First-principles data

At the HSE06 on r2SCAN geometries level, a Ga atom (bonded to 5 O; 3.90 Å from the defect) at interstitial H (charge -1; as a hydroxyl; nearest metals In at 2.5 Å, In at 2.7 Å, Ga at 2.9 Å, In at 3.0 Å and Ga at 3.0 Å) in InGaZnO4 (amorphous, low density, 5.53 g/cm³) (remark: such values missed their lab check; a learned potential made the glass; it may ionize in a larger cell; metals trap two of the electrons, and in HSE06 such forms are almost never as stable as charge +1) shows a ⁷¹Ga quadrupole coupling C_Q (eQV_zz/h) of -12.0 MHz.